| Formula | System | Theory | Remark | Core-level Hf 4f7/2 binding-energy shift (relative to the substrate's own line) [eV] |
|---|---|---|---|---|
| bare m-HfO2(-111) surface | surface Hf atom (bonded to 6 O, and to O of the adsorbate; 1.3 Å below the adsorbate-free surface's top heavy atom) beside intact adsorbed EtOH, coverage 0.76 per nm² | PBEsol ΔSCF on r2SCAN+rVV10 geometries | its lab check passed, but had no case like this; less sure for a transition metal in a compound | 0.06 |